{"compound": "Sn diffusion along the Σ7 (21-30)[0001] symmetric tilt grain boundary in hcp Ru", "method": "PBEsol", "remark": "the same calculation in r2SCAN missed its lab check", "segregation energy from its most stable site in bulk Ru (negative if bound) [eV]": -1.64}